Within HSE06-D3(BJ)//r2SCAN+rVV10, the reaction OH* + MeOH → OMe* + H2O (surface group's replacement) on hydroxylated bixbyite In2O3(111), with 3.4 bridging OH per nm² (1.78 nm² cell) (remark: not checked against measurements) is found to have an adsorption energy before reaction (negative if bound) of -1.15 eV, a reaction energy ΔE, separated reactants → separated products of -0.07 eV, an E(adsorbed products) − E(separated reactants), before desorption of -0.84 eV and a desorption energy of the volatile product of 0.77 eV. Within RPBE//rev-vdW-DF2, Si2Cl6* on Si-terminated tetragonal MoSi2(112) with F* preadsorbed at 12.1 nm⁻² (slab cell with a surface area of 1.24 nm²) (remark: the same calculation in rev-vdW-DF2 missed its lab check on clean surfaces; the surface itself rearranges; may include a further rebuilding of the surface) is found to have an adsorption energy, with more negative values meaning stronger binding of 0.52 eV and a change in E_ads with respect to the pristine surface (positive = less strongly bound) of 0.14 eV. One impact of a neutral 35 eV Ar atom on reconstructed amorphous Al2O3 with F (normal-incidence trajectory aimed 0.1 Å off the highest atom (F), 0.07 Å from F at height 1.3 Å above the top and 0.98 Å from top-level Al, slab at 0 K) was studied in r2SCAN molecular dynamics (remark: not checked against measurements; one trajectory, not a mean; a learned potential made the glass), where its outgoing kinetic energy of the scattered argon projectile equals 1.22 eV, its energy ratio E1/E0 of the scattered Ar projectile equals 3.5 %, its outgoing angle of the reflected argon atom with respect to the surface normal equals 6 degrees and its total scattering angle of reflected Ar with respect to the incident beam direction equals 174 degrees. the reaction Sc(Me-amd)Cp2* → ScCp2* + Me-amd* on Sc/Si-terminated ScSi(010) (axes c < a < b) (Me-amd: N,N'-dimethylacetamidinate) was studied in r2SCAN+rVV10//rev-vdW-DF2 (remark: the same calculation in rev-vdW-DF2 missed its lab check; an adsorbate's ring lies on the surface, and has nearly left its metal), where its activation energy from the adsorbed reactant equals 0.84 eV. Within LC-ωPBE-D3(BJ)/SMD//B3LYP-D4, the aqueous cleavage of the Si-Sb bond of SiH2(OH)-SbH2 (a cluster model of antimony-doped silicon) by HF with H3O⁺ (associative mechanism, not the lowest pathway located, 3 additional explicit waters, preformed etchant complex at 1 mol/L) (remark: this method missed its lab check) is found to have a Δ‡G at 25 °C (greatest increase from the reactants or any preceding local minimum) of 90.6 kJ mol⁻¹. Within PBEsol on HSE06 geometries, a Nb_Zr-H_i pair in monoclinic zirconium dioxide in P21/c (charge +1, spin 1/2, about C1 symmetry, nucleus: H with 1 O at 0.98 Å and 1 Nb at 2.34 Å, part of the defect, 2.34 Å from the atom with the most spin) is found to have a ¹H Fermi contact coupling of 16.3 MHz, a ¹H dipolar hyperfine coupling T (A∥ = a_iso + 2T) of 4.75 MHz and a Voronoi spin population of the atom of 0.019 electrons. Rh on Ti's site in rhombohedral BaTiO3 in R3m was studied in DFT (r2SCAN), where its rhodium Bader net charge at a total defect charge of +2 equals 1.95 e, its rhodium Bader net charge at a total defect charge of +1 equals 1.80 e, its rhodium Bader net charge at a total defect charge of 0 equals 1.62 e, its rhodium Bader net charge at a total defect charge of -1 equals 1.40 e and its rhodium Bader net charge at a total defect charge of -2 equals 1.14 e. cubic BN (F-43m) with Cd at 3.12% of the B positions and a dopant density of 2.7 × 10²¹ /cm³ (regularly spaced neutral dopants, constrained to the pristine r2SCAN cell, no SO coupling) was studied in TASK on r2SCAN geometries (remark: not checked against measurements; the valence band edge is ill-defined), where its calculated mean energy of the lowest minority-spin impurity band in the gap above the valence band edge equals 0.27 eV, its calculated lower band edge of the lowest impurity band in the minority-spin channel inside the gap, above the valence-band top equals 0.06 eV, its calculated maximum energy of the lowest minority-spin defect band in the gap above the valence band edge equals 0.88 eV, its lowest in-gap impurity-band occupancy (minority spin) equals 98 %, its fraction on Cd of the lowest minority-spin impurity band in the gap equals 24 % and its share of the lowest minority-spin intragap impurity band carried by the host atoms adjacent to the Cd dopant equals 46 %. Within hybrid DFT (HSE06), Al on Si's site next to B on Si's site in beta-Si3N4 in P63/m (in its lowest form at each charge) (remark: the pair may not be bound; the supercell may bias an open shell's anisotropy; not checked against measurements) is found to have a thermodynamic transition level ε(-1/-2) relative to the valence band maximum at a hydrostatic volumetric strain of -1.5% of 1.747 eV, a thermodynamic transition level ε(-1/-2) relative to the valence band maximum at a hydrostatic volumetric strain of +1.5% of 1.737 eV, an ε(-1/-2) − E_VBM at -2% biaxial (001) strain of 1.654 eV, an ε(-1/-2) − E_VBM at +2% biaxial (001) strain of 1.846 eV, a defect level E(-1/-2) − Ev in the most stable orientation, uniaxially stressed along [100] to -1% strain of 1.733 eV and a defect level E(-1/-2) − Ev in the most stable orientation, uniaxially stressed along [100] to +1% strain of 1.752 eV. I on Si's site in diamond cubic Si in Fd-3m (charge +2, 1 unpaired electron) was studied in HSE06 (partly with r2SCAN force constants) + T-matrix (remark: not checked against measurements; leaves out scattering by the defect's spin or reorientation; from a small supercell, whose images affect the defect strongly), where its lowest phonon resonance frequency (sharp or broad resonance) in the scattering phase shifts equals 2.2 THz. Within hybrid DFT (HSE06), a V_Se-V_Zn pair in zinc-blende ZnSe in F-43m (energetically preferred configuration in each charge state) (remark: not checked against measurements) is found to have a transition level (-2/0) above Ev of 2.17 eV, a pressure derivative of the (0/-2) level position above the valence-band maximum of -128 meV/GPa and a ∂(E_CBM − ε(0/-2))/∂P of 200 meV/GPa. A Fe_Ga-Be_i pair in wurtzite gallium nitride in P63mc (charge +2, spin 5/2, about Cs symmetry, nucleus: Ga with 4 N at 1.93 to 1.95 Å, 3.2 Å from the atom with the most spin) was studied in PBEsol on HSE06 geometries (remark: the isotropic part lacks core polarization), where its A_iso(⁶⁹Ga) equals 10.5 MHz and its ⁶⁹Ga anisotropic hyperfine parameter b (A∥ = a + 2b) equals 1.61 MHz.